## CdSn2S3 [I4/mmm]
r2SCAN results
cell volume per atom: 23.7 Å^3/atom